Calculated properties

Compound & Symmetry & Method & Calculated electronic band gap [eV] \\
\hline
monoclinic Nb3 S5 Te1 & No. 8 & r2SCAN+D3(BJ) & 0.00 \\